Calculated properties

Q: What does PBE+D3(BJ) give for ordered Ge0.25Si0.75O2 (P2/m)?
A: The electron band mass is 0.47 mₑ.

Task: estimate the SevenNet-l3i5 (machine-learned potential) result for CdInAlO4 (R3m).
Answer: bulk modulus B 151 GPa

Task: estimate the PET-MAD-S 1.6 (machine-learned potential) result for ordered Mg0.5Cd0.5Sn0.5Ge0.5O3 (R3) (uniaxial [1-100] strain of -1%).
Answer: ΔE vs. the undeformed cell 0.948 meV per atom and uniaxial stress (+ tensile, − compressive) -2.741 GPa

Task: estimate the MACE-MPA-0 (machine-learned potential) result for GaAlNSb (Pmm2) (remark: doubtful: it relaxed to a cell whose proportions differ from the given one's by over 8%).
Answer: frequency of the lowest Γ-point optical mode (negative values denote imaginary frequencies) 86.22 cm^-1

Task: estimate the PET-OMat-S (machine-learned potential) result for Pd5CuSn2 (Pmm2).
Answer: E_f -0.45 eV atom⁻¹

Q: What does PBE+U give for EuY4Ge2Si2 (Cmce)?
A: The magnetic moment per atom is 0.00 μB/atom.

Task: estimate the MS2 result for GaBAsSb (P3m1).
Answer: average DOS within approximately ±0.2 eV of the Fermi level 0.406 states/eV per atom and Fermi velocity averaged over the Fermi surface 8.446 10⁵ m/s

Task: estimate the GGA-PBE result for B2AsSb (P-4m2) (-2% biaxial strain in the (001) plane) (remark: without LO-TO splitting).
Answer: top zone-centre optical mode 681 cm^-1

Task: estimate the PBE+D3(BJ) result for ordered Hf0.5Ti0.5Cl4 (P2).
Answer: cell volume per atom 26.0 Å³ per atom

Task: estimate the optB88-vdW result for Si4C3Ge (Amm2) (+2.4% uniaxial strain along [010], other dimensions held).
Answer: calculated energy gap 0.00 eV

Task: estimate the GGA-PBEsol result for Co2ZnAs (Fm-3m) (remark: without LO-TO splitting).
Answer: top zone-centre optical mode 229 cm^-1

Q: What does rev-vdW-DF2 give for Ta2NbMoC4 (R3m)?
A: The average DOS within approximately ±0.2 eV of the Fermi level is 0.399 states/eV per atom.